Ag2Mn2Fe(PO4)3 [C2] was studied in r2SCAN+U (remark: with a gain too small to trust), where its period of the spin spiral equals 12 Å, its angle from collinear of the spiral's nearest spins that turn equals 22 ° and its twist of the spin spiral equals 306 ° per nm.